Simulation summary

Formula & Symmetry & Case & Theory & Result \\
\hline
ordered Na$_{0.5}$Li$_{0.5}$Pd$_{3}$ & No. 12 & +1% biaxial strain in the (001) plane & r²SCAN & longest Li–neighbour distance in the first coordination sphere 2.828 Å; relative change in the (001) interplanar spacing -1.290 % \\
ordered LiTa$_{0.5}$Nb$_{0.5}$O$_{3}$ & No. 5 & +1% biaxial strain in the (100) plane & r²SCAN & longest Li–neighbour distance in the first coordination sphere 2.087 Å; relative change in the (100) interplanar spacing 0.004 % \\